Simulation summary

* bare Ru(0001) surface, reaction MoO2Cl2 → MoO2Cl2* (between the inhibitors) at a full inhibitor layer of bis(dimethylamino)dimethylsilane (bound by SiMe2(NMe2)2 → SiC6H17N2* + ½ H2; 1.9 per nm²), 1.57 nm² cell: optB88-vdW//r²SCAN+rVV10 (remark: not checked against measurements; the adsorbed precursor is ionized, so this holds only at about one per cell; the inhibitors move aside, over an unknown barrier; the top may be a constrained point on the way into the layer) activation barrier (from the adsorbed state) 0.21 eV